DFT results

Compound & Space group & Case & Theory & Result \\
\hline
Hg$_4$LiSbTe$_3$ & P$\bar{4}$3m & - & r2SCAN+rVV10 & theoretical density 7.66 g cm⁻³; energy above the convex hull of competing phases 71 meV per atom; cohesive energy per atom 1.87 eV per atom; DOS at the Fermi level 0.01 per eV per atom \\
Li$_2$Mg$_3$Mo$_6$N$_{12}$V & P$\bar{3}$1m & j: 0.3, double counting: fixed, bands: r2scan, kelvin: 600 & r2SCAN+DMFT at 600 K with J = 0.3 eV and a fixed double counting, paramagnetic & paramagnetic DMFT band gap 0.0 eV; largest screened local moment along one axis from paramagnetic DMFT 0.80 μ_B; largest equal-time local moment along one axis in DMFT 1.65 μ_B \\
N$_5$Ta$_2$V & P2$_1$/c & - & r²SCAN & energy above the convex hull of competing phases 116 meV per atom; cohesive energy per atom 6.64 eV per atom \\
La16Ti11ReO48 & R-3 & - & r2SCAN+U & magnetization M 0.00 μB per atom \\
As$_2$CdRbTi & Ibca & - & r²SCAN & average volume per atom 27.4 Å^3/atom \\
F$_3$Mn & I4$_1$/a & - & r2SCAN+U & compression modulus 48 GPa \\
Mo$_5$Si$_2$ & P4$_2$/mmc & - & r²SCAN & ΔE$_f$ -0.28 eV per atom \\
PbAu2O5 & P1 & - & r2SCAN+rVV10 & ΔE$_f$ -0.50 eV per atom \\